First-principles data

[vdW-DF2] Mg8LaZn4 (I4/mmm), neutral Zn-on-La antisite, 52-atom cell: density of states within about 0.4 eV of the Fermi level = 0.416 states/eV per atom
[GGA-PBEsol] Zr3TiTa6Si8 (P1, #1): formation energy = -0.84 eV per atom
[HSE] CoNi4Al5 (100) surface (C2/m, #12), 11.7 Å film: work function = 4.21 eV
[r²SCAN] MgSc2Pd4Sn (11-20) surface (R-3m, #166), 11.4 Å film: surface energy = 1.25 J/m²
[GGA-PBEsol] Ta3VW2 (P4/mmm): formation energy = -0.05 eV per atom
[GGA-PBEsol] Ti2Ge (I4/mmm), (001) surface, 21.4 Å film: surface energy = 1.80 J/m²
[r²SCAN] Mg2Cd3STe4 (R3m, #160): computed band gap = 1.45 eV
[GGA-PBEsol] Ca4Sb2S (I-42d, #122), neutral S vacancy, 28-atom cell, from the pure elements: formation energy = 4.33 eV
[PET-MAD-S 1.6 (machine-learned potential)] Pd2Sn2Te7Se (P1) (remark: doubtful: the cell and its end members may not have kept one structure): energy of mixing from PdSnSe4 and PdSnTe4 in the P21/c structure = 5.681 meV/atom
[GGA-PBEsol] Ir3Co11 (P-6m2), Au substituting for Ir (site 1 of 2), 8.33% Au: lattice constant a = 2.572 Å, lattice constant c = 28.12 Å, mean distance from the doped site to its 12 nearest neighbours = 2.605 Å, change in volume per atom = 0.608 %
[r²SCAN] LaPtAuSi2, film, in (100) orientation,, about 11 Å thick (on the ordered crystal's own axes), with Cu for the outermost Au: density of states within about 0.2 eV of the Fermi level = 0.482 states/eV per atom
[HSE] Zr2Co2Sn (100) surface (Cmmm, #65), 3.9 Å film: density of states within about 0.2 eV of the Fermi level = 0.537 states/eV per atom
[PBEsol+D3(BJ)] SrTeF6 (100) surface (C2/m, #12), 8.9 Å film: computed band gap = 5.00 eV
[HSE] PdAuSn (110) surface (I4mm, #107), 15.0 Å film: work function = 4.69 eV
[GGA-PBEsol] MgTiPt6 (P4/mmm), W substituting for Ti, 1 in 4: density of states within about 0.4 eV of the Fermi level = 0.528 states/eV per atom
[r²SCAN] dimolybdenum carbide (10-10) surface (P-31m, #162), 18.0 Å film: surface energy = 3.16 J/m²